First-principles data

gas-phase ligand exchange via proton transfer VCl4 + HN(CH3)2 → V(N(CH3)2)Cl3 + HCl
functional: transition-state theory with Eckart tunneling on PBE0-D3(BJ)//ωB97X-D3(BJ)
remark: the same calculation in ωB97M-V missed its lab check on rates
decadic logarithm of the reaction rate constant in cm³ per molecule per second at 100 °C in the high-pressure limit: -16.1
decadic logarithm of the reaction rate constant in cm³ per molecule per second at 200 °C in the high-pressure limit: -15.7
decadic logarithm of the reaction rate constant in cm³ per molecule per second at 300 °C in the high-pressure limit: -15.4
decadic logarithm of the reaction rate constant in cm³ per molecule per second at 400 °C in the high-pressure limit: -15.1

gas-phase reaction between GeCl4 and GeH2 yielding the insertion product GeH2ClGeCl3
functional: transition-state theory with Eckart tunneling on PBE0-D3(BJ)//ωB97X-D3(BJ)
remark: the same calculation in ωB97M-V missed its lab check on rates; overstated, as the saddle lies below the reactants; may be far slower at low pressure
decadic logarithm of the reaction rate constant in cm³ per molecule per second at 100 °C in the high-pressure limit: -11.2
decadic logarithm of the reaction rate constant in cm³ per molecule per second at 200 °C in the high-pressure limit: -11.7
decadic logarithm of the reaction rate constant in cm³ per molecule per second at 300 °C in the high-pressure limit: -12.0
decadic logarithm of the reaction rate constant in cm³ per molecule per second at 400 °C in the high-pressure limit: -12.2

gas-phase oxidative addition WCp2 + H2S → WHCp2(SH)
functional: transition-state theory with Eckart tunneling on PW6B95-D3(BJ)//ωB97X-D3(BJ)
remark: the same calculation in ωB97M-V missed its lab check on rates; part of the path wasn't followed, so the barrier may be higher; needs a change of spin, so may be far slower; may be far slower at low pressure; a path in another spin may be far faster; strong spin-orbit coupling is left out
log10 of the triplet-channel high-pressure limiting rate coefficient in cm³ molecule⁻¹ s⁻¹ at 100 °C: -16.4
log10 of the triplet-channel high-pressure limiting rate coefficient in cm³ molecule⁻¹ s⁻¹ at 200 °C: -15.6
log10 of the triplet-channel high-pressure limiting rate coefficient in cm³ molecule⁻¹ s⁻¹ at 300 °C: -15.1
log10 of the triplet-channel high-pressure limiting rate coefficient in cm³ molecule⁻¹ s⁻¹ at 400 °C: -14.7

SiH2(CH3)(N(CH3)2)(g) + H2(g) → SiH3N(CH3)2(g) + CH4(g)
functional: transition-state theory with Eckart tunneling on CCSD(T)//ωB97X-D3(BJ)
remark: the same calculation in ωB97M-V missed its lab check on rates
decadic logarithm of the reaction rate constant in cm³ per molecule per second at 100 °C in the high-pressure limit: -50.7
decadic logarithm of the reaction rate constant in cm³ per molecule per second at 200 °C in the high-pressure limit: -42.8
decadic logarithm of the reaction rate constant in cm³ per molecule per second at 300 °C in the high-pressure limit: -37.6
decadic logarithm of the reaction rate constant in cm³ per molecule per second at 400 °C in the high-pressure limit: -33.8

gas-phase reaction Al(N(CH3)2)3 + H → Al(CH3NCH2)(N(CH3)2)2 + H2
functional: transition-state theory with Eckart tunneling on PW6B95-D3(BJ)//ωB97X-D3(BJ)
decadic logarithm of the reaction rate constant in cm³ per molecule per second at 100 °C in the high-pressure limit: -10.6
decadic logarithm of the reaction rate constant in cm³ per molecule per second at 200 °C in the high-pressure limit: -10.4
decadic logarithm of the reaction rate constant in cm³ per molecule per second at 300 °C in the high-pressure limit: -10.3
decadic logarithm of the reaction rate constant in cm³ per molecule per second at 400 °C in the high-pressure limit: -10.2

ligand redistribution WH3Br2(g) + SiH4(g) → WH4Br(g) + SiH3Br(g)
functional: transition-state theory with Eckart tunneling on PBE0-D3(BJ)//ωB97X-D3(BJ)
remark: not checked against measurements; strong spin-orbit coupling is left out
decadic logarithm of the reaction rate constant in cm³ per molecule per second at 100 °C in the high-pressure limit: -20.6
decadic logarithm of the reaction rate constant in cm³ per molecule per second at 200 °C in the high-pressure limit: -19.2
decadic logarithm of the reaction rate constant in cm³ per molecule per second at 300 °C in the high-pressure limit: -18.2
decadic logarithm of the reaction rate constant in cm³ per molecule per second at 400 °C in the high-pressure limit: -17.4

gas-phase reaction Hf(MeCp)2(CH3)2 + Si(OH)(CH3)(OSiH3)2 → Hf(OSi(CH3)(OSiH3)2)(MeCp)(CH3)2 + MeCpH, second reactant: a molecular model of a silanol beside a methyl; surface modeled: a low-k organosilicate; MeCpH: 1-methylcyclopentadiene
functional: transition-state theory with Eckart tunneling on PW6B95-D3(BJ)//ωB97X-D3(BJ)
remark: not checked against measurements; part of the path wasn't followed, so the barrier may be higher
decadic logarithm of the reaction rate constant in cm³ per molecule per second at 100 °C in the high-pressure limit: -24.5
decadic logarithm of the reaction rate constant in cm³ per molecule per second at 200 °C in the high-pressure limit: -23.1
decadic logarithm of the reaction rate constant in cm³ per molecule per second at 300 °C in the high-pressure limit: -22.1
decadic logarithm of the reaction rate constant in cm³ per molecule per second at 400 °C in the high-pressure limit: -21.4

gas-phase reaction TaBr3F2 + HF → TaBr2F3 + HBr
functional: transition-state theory with Eckart tunneling on PBE0-D3(BJ)//ωB97X-D3(BJ)
remark: the same calculation in ωB97M-V missed its lab check on rates
decadic logarithm of the reaction rate constant in cm³ per molecule per second at 100 °C in the high-pressure limit: -12.6
decadic logarithm of the reaction rate constant in cm³ per molecule per second at 200 °C in the high-pressure limit: -12.6
decadic logarithm of the reaction rate constant in cm³ per molecule per second at 300 °C in the high-pressure limit: -12.7
decadic logarithm of the reaction rate constant in cm³ per molecule per second at 400 °C in the high-pressure limit: -12.6

formation of Al(C2H4)(C2H5)2 and NH3 from Al(C2H5)3 and NH2 via gas-phase abstraction
functional: transition-state theory with Eckart tunneling on ωB97M-V//ωB97X-D3(BJ)
remark: in ωB97M-V at 300 °C it's limited by collisions, so only an upper bound; overstated, as the saddle lies below the reactants
decadic logarithm of the reaction rate constant in cm³ per molecule per second at 100 °C in the high-pressure limit: -9.2
decadic logarithm of the reaction rate constant in cm³ per molecule per second at 200 °C in the high-pressure limit: -9.2
decadic logarithm of the reaction rate constant in cm³ per molecule per second at 300 °C in the high-pressure limit: -9.1
decadic logarithm of the reaction rate constant in cm³ per molecule per second at 400 °C in the high-pressure limit: -9.1

gas-phase abstraction Rh(MeCp)(chd) + Br → Rh(cyclo[C(CH2)CHCHCHCH])(chd) + HBr, chd: 1,3-cyclohexadiene
functional: transition-state theory with Eckart tunneling on PW6B95-D3(BJ)//ωB97X-D3(BJ)
remark: not checked against measurements
decadic logarithm of the reaction rate constant in cm³ per molecule per second at 100 °C in the high-pressure limit: -10.9
decadic logarithm of the reaction rate constant in cm³ per molecule per second at 200 °C in the high-pressure limit: -11.3
decadic logarithm of the reaction rate constant in cm³ per molecule per second at 300 °C in the high-pressure limit: -11.6
decadic logarithm of the reaction rate constant in cm³ per molecule per second at 400 °C in the high-pressure limit: -11.7

gas-phase reaction between Nb(CH3)3Cl2 and SiCl2 yielding the insertion product Nb(SiCl2CH3)(CH3)2Cl2
functional: transition-state theory with Eckart tunneling on PBE0-D3(BJ)//ωB97X-D3(BJ)
remark: the same calculation in ωB97M-V missed its lab check on rates; a lower saddle may exist; may be far slower at low pressure
decadic logarithm of the reaction rate constant in cm³ per molecule per second at 100 °C in the high-pressure limit: -16.4
decadic logarithm of the reaction rate constant in cm³ per molecule per second at 200 °C in the high-pressure limit: -16.0
decadic logarithm of the reaction rate constant in cm³ per molecule per second at 300 °C in the high-pressure limit: -15.8
decadic logarithm of the reaction rate constant in cm³ per molecule per second at 400 °C in the high-pressure limit: -15.6

gas-phase protolysis MoH2(EtCp)2 + HCOOH → MoH(EtCp)2(HCOO) + H2
functional: transition-state theory with Eckart tunneling on r²SCAN-D4//ωB97X-D3(BJ)
remark: the same calculation in ωB97M-V missed its lab check on rates
decadic logarithm of the reaction rate constant in cm³ per molecule per second at 100 °C in the high-pressure limit: -32.1
decadic logarithm of the reaction rate constant in cm³ per molecule per second at 200 °C in the high-pressure limit: -28.4
decadic logarithm of the reaction rate constant in cm³ per molecule per second at 300 °C in the high-pressure limit: -26.0
decadic logarithm of the reaction rate constant in cm³ per molecule per second at 400 °C in the high-pressure limit: -24.2

gas-phase reaction GeH4 + CH3CH(CH3)OH → GeH3OCH(CH3)2 + H2
functional: transition-state theory with Eckart tunneling on PBE0-D3(BJ)//ωB97X-D3(BJ)
remark: the same calculation in ωB97M-V missed its lab check on rates
decadic logarithm of the reaction rate constant in cm³ per molecule per second at 100 °C in the high-pressure limit: -36.5
decadic logarithm of the reaction rate constant in cm³ per molecule per second at 200 °C in the high-pressure limit: -31.8
decadic logarithm of the reaction rate constant in cm³ per molecule per second at 300 °C in the high-pressure limit: -28.6
decadic logarithm of the reaction rate constant in cm³ per molecule per second at 400 °C in the high-pressure limit: -26.3

gas-phase oxygen transfer Rh(hfac)(CO) + N2O → RhO(hfac)(CO) + N2, hfac: hexafluoroacetylacetonate
functional: transition-state theory with Eckart tunneling on PBE0-D3(BJ)//ωB97X-D3(BJ)
remark: the same calculation in ωB97M-V missed its lab check on rates; needs a change of spin, so may be far slower; a far lower saddle may exist
log10(k∞/cm³ molecule⁻¹ s⁻¹) at 100 °C on the singlet surface: -22.8
log10(k∞/cm³ molecule⁻¹ s⁻¹) at 200 °C on the singlet surface: -20.8
log10(k∞/cm³ molecule⁻¹ s⁻¹) at 300 °C on the singlet surface: -19.4
log10(k∞/cm³ molecule⁻¹ s⁻¹) at 400 °C on the singlet surface: -18.5

vapor-phase protolysis CrO2Cl2 + CH3CH(CH3)OH -> CrO2(CH3CH(CH3)O)Cl + HCl
functional: transition-state theory with Eckart tunneling on CCSD(T)//ωB97X-D3(BJ)
remark: the same calculation in ωB97M-V missed its lab check on rates; its basis overbinds saddles with such heavy atoms, so the barrier is probably too low
decadic logarithm of the reaction rate constant in cm³ per molecule per second at 100 °C in the high-pressure limit: -21.4
decadic logarithm of the reaction rate constant in cm³ per molecule per second at 200 °C in the high-pressure limit: -20.2
decadic logarithm of the reaction rate constant in cm³ per molecule per second at 300 °C in the high-pressure limit: -19.4
decadic logarithm of the reaction rate constant in cm³ per molecule per second at 400 °C in the high-pressure limit: -18.8

gas-phase reaction SiH2Br2 + H2 → SiH3Br + HBr
functional: transition-state theory with Eckart tunneling on PBE0-D3(BJ)//ωB97X-D3(BJ)
remark: the same calculation in ωB97M-V missed its lab check on rates
decadic logarithm of the reaction rate constant in cm³ per molecule per second at 100 °C in the high-pressure limit: -38.5
decadic logarithm of the reaction rate constant in cm³ per molecule per second at 200 °C in the high-pressure limit: -32.8
decadic logarithm of the reaction rate constant in cm³ per molecule per second at 300 °C in the high-pressure limit: -29.1
decadic logarithm of the reaction rate constant in cm³ per molecule per second at 400 °C in the high-pressure limit: -26.5